{"formula": "free-standing (100) slab of polar orthorhombic (Pca21) HfO2 with 6 cation layers", "case": "top and bottom surfaces each with 1 adsorbed HCl per 25 Å² cell, polar direction c", "xc": "r2SCAN+rVV10", "remark": "the same calculation in HSE06 missed its lab check; sensitive to the arrangement of H; the k-mesh can miss a band edge", "ionisation energy (from the bulk band edge, mean of both faces) [eV]": 8.49}
{"formula": "a free-standing (001) film of 6 cation layers cut from monoclinic (P21/c) ZrO2", "case": "with 1 HF taken up on each face per 27 Å² cell", "xc": "HSE06 on r2SCAN+rVV10 geometries", "remark": "this method missed its lab check; sensitive to the arrangement of H; the k-mesh can miss a band edge", "ionisation energy (from the bulk band edge, mean of both faces) [eV]": 8.55}